Simulation summary

Compound; Space group; Functional; Remark; ΔH_f [eV/atom]
beta-Mn₂V₂O₇; -; r²SCAN; -; -2.43
orthorhombic BaTeSe; Imm2, no. 44; HSE; doubtful: it includes the strain energy of another functional's geometry; -1.41
monoclinic LiNb₃O₈; P2₁/c, no. 14; SevenNet-0+D3(BJ) (machine-learned potential); -; -2.57
monoclinic AgRh₃Ni₃Pt₂; Cm, no. 8; GGA-PBEsol; -; 0.10
orthorhombic ordered Hg₀.₆Zn₀.₄Se₀.₂Te₀.₈; Imm2, no. 44; r²SCAN; -; -0.35
trigonal TiWP₂; P3̄m1, no. 164; SevenNet-l3i5 (machine-learned potential); -; -0.83
triclinic NaPSe₃; P1̄, no. 2; HSE; -; -0.50
monoclinic Co₃SiGe₃; Cm, no. 8; RPA@r2SCAN; -; -0.07
tetragonal DyNi₂P₂; I4/mmm, no. 139; r²SCAN; -; -1.06
monoclinic ordered Sn₀.₅Ge₀.₅Se; P2₁/m, no. 11; r2SCAN+rVV10; -; -0.34
In3Ga4P7; R3m; GGA-PBEsol; -; -0.29
V3GaO8; Cm; LDA; doubtful: it includes the strain energy of another functional's geometry; -2.59
orthorhombic Hf₄N; Cmmm, no. 65; r²SCAN; -; -0.81
monoclinic Hf₄Zr₂C₃O₂; C2, no. 5; r2SCAN+rVV10; doubtful: it includes the strain energy of another functional's geometry; -1.72
monoclinic GaAl₂P₃; Cc, no. 9; HSE; -; -0.65
orthorhombic LaBiAl₂O₆; Imm2, no. 44; r²SCAN; -; -2.93
Sn3CuAg2; R-3c; GGA-PBEsol; -; 0.00
monoclinic YAgSn₂S₄; P2/m, no. 10; TPSS; doubtful: it includes the strain energy of another functional's geometry; -0.86
monoclinic ordered In₀.₅Ga₀.₅B₂As₃; Cm, no. 8; GGA-PBEsol; doubtful: it relaxed to a cell whose proportions differ from the given one's by over 8%; 0.06
tetragonal V₄CrMn₃; P4/mmm, no. 123; r²SCAN; -; -0.11
monoclinic SiTeI; C2/m, no. 12; r2SCAN+D3(BJ); -; -0.33
monoclinic CuIrS₂; C2/m, no. 12; GGA-PBEsol; -; -0.30
tetragonal Rb₂NaZrOF₅; I4mm, no. 107; SevenNet-l3i5+D3(BJ) (machine-learned potential); -; -3.18
monoclinic ScGaSi₂O₇; C2, no. 5; GGA-PBEsol; -; -2.84
monoclinic Bi₆Se₄S₂Te₃; Cm, no. 8; GAM; doubtful: it includes the strain energy of another functional's geometry; -0.15
orthorhombic TiRhCu; Cmcm, no. 63; r²SCAN; -; -0.48
Pd2NiTe6; P-31m; r²SCAN; doubtful: two programs disagree under PBEsol; -0.31
monoclinic Sr₂Pt₂Sn; C2/c, no. 15; r²SCAN; -; -0.96
hexagonal Co₃Pd₂; P6̄m2, no. 187; SOGGA; doubtful: it includes the strain energy of another functional's geometry; 0.09
Ag3PS3; R3c; r²SCAN; -; -0.17
tetragonal Hf₂RuZn; P4/mmm, no. 123; r²SCAN; -; -0.52
tetragonal NbNi₄Al₅; P4/mmm, no. 123; GGA-PBEsol; -; -0.61